1. PbI2, sheet: DFT-LDA lattice parameter a 4.455 angstrom, mean nearest-neighbour (NN) spacing 3.178 angstrom, thickness between the outermost atoms 3.732 angstrom, average distance from I to its 3 nearest neighbors 3.178 angstrom
2. MgVCrO4 (Imma): GGA-PBEsol lattice parameter a 5.809 angstrom, b 5.962 angstrom, unit cell dimension c 8.290 angstrom
3. 1T-SnSe2 (P-3m1): PBE+D3(BJ) lattice parameter a 3.835 angstrom, unit cell dimension c 5.999 angstrom, density ρ 6.012 g/cm^3, mean nearest-neighbour (NN) spacing 2.727 angstrom, average interlayer spacing 5.999 angstrom [measured: a = 3.81, c = 6.14 Å (single crystal), density 6.01 g/cm³ (trigonal)]
4. rhombohedral Bi3 Se4 (R-3m, no. 166): PBE+D3(BJ) lattice parameter a 4.323 angstrom, unit cell dimension c 36.74 angstrom, density ρ 7.900 g/cm^3, mean nearest-neighbour (NN) spacing 2.912 angstrom, average interlayer spacing 12.24 angstrom [measured: a = 4.29, c = 41.1 Å]